Computed values

gaseous (dimethylamino)silane (SiH3(NMe2)), C atom (bonded to 3 H and N; one of 2 alike), gas phase, single molecule by r²SCAN+rVV10 → shortest bond length C-H 1.09 Å, longest bond length C-H 1.10 Å, bond length C-N 1.45 Å
adsorbate-free Mo(110), C atom (bonded to 3 H and N; one of 2 alike) of intact adsorbed HNMe2, adsorbate coverage of 0.89 per nm² by r²SCAN+rVV10 → shortest bond length C-H 1.09 Å, longest bond length C-H 1.10 Å, bond length C-N 1.48 Å, height above the adsorbate-free surface's top heavy atom 3.2 Å
non-crystalline SiO$_2$ carrying 4.1 OH per nm² of surface, C atom (in C2H6NSn; bonded to 3 H and N; one of 2 alike) of the adsorbed product of the step O-H* + (O)2Sn(NMe2)2* → (O)3Sn(NMe2)* + HNMe2 (earlier: Sn(NMe2)4 binds at O-H and loses NMe2 as HNMe2, then the grafted group loses NMe2 as HNMe2 to another O-H), adsorbate coverage of 0.69 per nm² by r²SCAN+rVV10 (remark: one small patch, and a learned potential made the glass; the surface is metastable, as it has a lower form; the product may have lower forms) → shortest bond length C-H 1.09 Å, longest bond length C-H 1.10 Å, bond length C-N 1.46 Å, height above the adsorbate-free surface's top heavy atom 2.5 Å
adsorbate-free Ru(0001), C atom (in CH3; bonded to 3 H, and to 3 Ru of the surface; one of 2 alike) of reacted InMe3 (split into CH3In (on Ru) and 2 × CH3 (on Ru)), adsorbate coverage of 0.99 per nm² by r²SCAN+rVV10 (remark: other products may be lower) → shortest bond length C-H 1.11 Å, longest bond length C-H 1.12 Å, bond length C-Ru (to the surface) 2.29 Å, height above the adsorbate-free surface's top heavy atom 1.7 Å
gaseous tris(dimethylamido)aluminium dimer ([Al(NMe2)3]2), C atom (bonded to 3 H and N; C-N 1.44 Å; one of 8 alike), gas phase, single molecule by r²SCAN+rVV10 → shortest bond length C-H 1.09 Å, longest bond length C-H 1.10 Å
clean RuAl(110), C atom (bonded to 3 H and In, and to Ru of the surface; one of 2 alike) of intact adsorbed InMe3, adsorbate coverage of 1.00 per nm² by r²SCAN+rVV10 (remark: at best metastable, as a reacted form is lower) → shortest bond length C-H 1.09 Å, longest bond length C-H 1.12 Å, bond length C-In 2.26 Å, bond length C-Ru (to the surface) 2.46 Å, height above the adsorbate-free surface's top heavy atom 2.6 Å
adsorbate-free Rh(111), C atom (in CH3; bonded to 3 H, and to 3 Rh of the surface; one of 2 alike) of reacted InMe3 (split into CH3In (on Rh) and 2 × CH3 (on Rh)), adsorbate coverage of 1.01 per nm² by r²SCAN+rVV10 (remark: other products may be lower) → shortest bond length C-H 1.11 Å, longest bond length C-H 1.12 Å, shortest bond length C-Rh (to the surface) 2.23 Å, longest bond length C-Rh (to the surface) 2.27 Å, height above the adsorbate-free surface's top heavy atom 1.7 Å
clean TiN(100), C atom (bonded to 3 H and N; one of 8 alike) of intact adsorbed Hf(NMe2)4, adsorbate coverage of 0.86 per nm² by r²SCAN+rVV10 → shortest bond length C-H 1.09 Å, longest bond length C-H 1.10 Å, bond length C-N 1.46 Å, height above the adsorbate-free surface's top heavy atom 3.0 Å